Compound & System & Theory & Remark & Result \\
\hline
SrZrO$_3$ in the perovskite structure with 1 Na and 1 F substituting for Sr and O, respectively, per 8 f.u. & stress-free Pm cell, most stable ordering found, pseudocubic frame with a ≤ b ≤ c, single-domain state at 0 K, strain held fixed & DFT (PBEsol) & not checked against measurements; the cell is polar, so this may be a frozen ferroelectric's response; its force constants are noisier than usual & P(1 MV/cm) − P(0) along a in the softer sense 3.19 μC cm⁻²; capacitive energy density at an a-axis electric field of 1 MV/cm with the softer polarity 1.60 J/cm³ \\
PbTiO$_3$ (perovskite) & single-domain (110) thin film, +2% in-plane biaxial strain, P1 structure, pseudocubic notation with a ≤ b, 0 K, strain held fixed & r2SCAN+rVV10 with PBEsol's Born charges and ε∞ & this method missed its lab check; the cell is polar, so this may be a frozen ferroelectric's response; r2SCAN+rVV10 missed a lab check of how strain shifts anatase's soft mode & induced out-of-plane polarisation at a field of 1 MV/cm, in the softer sense 6.81 μC cm⁻²; stored energy density at an out-of-plane field of 1 MV/cm in the softer direction 3.45 J/cm³ \\
SrHfO$_3$ in the perovskite structure with 1 Na and 1 F substituting for Sr and O, respectively, per 8 f.u. & stress-free Pm cell, most stable ordering found, pseudocubic frame with a ≤ b ≤ c, single-domain state at 0 K, strain held fixed & r2SCAN+rVV10 with PBEsol's Born charges and ε∞ & not checked against measurements; its force constants are noisier than usual & P(1 MV/cm) − P(0) along a in the softer sense 2.37 μC cm⁻²; capacitive energy density at an a-axis electric field of 1 MV/cm with the softer polarity 1.18 J/cm³ \\
perovskite BaTiO3 with 1 Bi for Ba and 1 Na for Ba in 8 formula units & lowest arrangement found, stress-free, space group Cm, pseudocubic axes a ≤ b ≤ c, single domain at 0 K and fixed strain & r2SCAN+rVV10 with PBEsol's Born charges and ε∞ & this method missed its lab check; functionals give different space groups; seems to include a switch that may be irreversible; the cell is polar, so this may be a frozen ferroelectric's response; its force constants are noisier than usual & b-axis polarization induced by a 1 MV/cm field of the softer polarity 13.59 μC cm⁻²; b-axis energy storage density (ESD) at 1 MV/cm in the softer sense 3.83 J/cm³ \\
rock-salt CaO with 4 Zn for Ca in 16 formula units & one quasi-random cell, stress-free, space group P1, pseudocubic axes a ≤ b ≤ c, single domain at 0 K and fixed strain & r2SCAN+rVV10 with PBEsol's Born charges and ε∞ & not checked against measurements; functionals give different space groups; its force constants are noisier than usual & P(1 MV/cm) − P(0) along a in the softer sense 3.31 μC cm⁻²; capacitive energy density at an a-axis electric field of 1 MV/cm with the softer polarity 1.58 J/cm³ \\